- tetragonal AgIn2Sn2 intermetallic [No. 107], (100) face, 13.0 Å thick layer: HSE06 (remark: doubtful: it includes the strain energy of another functional's geometry) surface formation energy 0.4 J m⁻²
- TiAlV2C4 [C2/m], (010) surface, 4.4 Å film: PBEsol (remark: doubtful: the cells may differ in a second way, such as a distortion that only some of them made, so their differences needn't come from the stated change) surface formation energy 3.4 J m⁻²
- trigonal Pd2Au3CuSn6 intermetallic [No. 164], (10-10) face, 3.6 Å thick layer: PBEsol surface formation energy 0.8 J m⁻²
- cubic LiScPdSn intermetallic [No. 216], (110) face, 9.1 Å thick layer: r2SCAN+D3(BJ) surface formation energy 1.5 J m⁻²
- orthorhombic ZrPtSi2 (zirconium platinum silicide) [No. 63], (001) face, 9.8 Å thick layer: r2SCAN surface formation energy 1.6 J m⁻²
- hexagonal Sc6FeSe2 (scandium iron selenide) [No. 189], (10-10) face, 12.7 Å thick layer: LDA (remark: doubtful: it includes the strain energy of another functional's geometry) surface formation energy 0.9 J m⁻²
- hexagonal IrB3 (iridium boride) [No. 187], (11-20) face, 4.4 Å thick layer: PET-OMAD-S (machine-learned potential) surface formation energy 2.3 J m⁻²
- Sc4CoPd2Zn [R-3m], (10-10) surface, 6.6 Å film: r2SCAN surface formation energy 1.6 J m⁻²
- cubic V (vanadium metal) [No. 229], (001) face, 8.9 Å thick layer: MEAM (force field) surface formation energy 2.7 J m⁻²; vs lab value: V (bcc, Im-3m): mean surface energy 2.5 J/m²
- Ti2NbPd8 [C2/m], (100) surface, 13.2 Å film: PBEsol surface formation energy 2.2 J m⁻²
- monoclinic ScHf5C6 (scandium hafnium carbide) [No. 12], (010) face, 14.7 Å thick layer: r2SCAN+SOC (remark: doubtful: it includes the strain energy of another functional's geometry) surface formation energy 3.7 J m⁻²
- V2MoSi [Ama2], (110) surface, 3.8 Å film: HSE06 (remark: doubtful: it includes the strain energy of another functional's geometry) surface formation energy 2.8 J m⁻²
- LiTaRuSi [F-43m], (110) surface, 19.1 Å film: r2SCAN surface formation energy 2.3 J m⁻²
- orthorhombic Y3Pt intermetallic [No. 62], (100) face, 7.0 Å thick layer: HSE06 (remark: doubtful: it includes the strain energy of another functional's geometry) surface formation energy 1.0 J m⁻²
- monoclinic KFeCl4 (potassium tetrachloridoferrate(III)) [No. 14], (001) face, 14.6 Å thick layer: HSE06 surface formation energy 0.0 J m⁻²
- Zr4NiCu [P4/mcc], (101) surface, 4.0 Å film: HSE06 (remark: doubtful: it includes the strain energy of another functional's geometry) surface formation energy 1.8 J m⁻²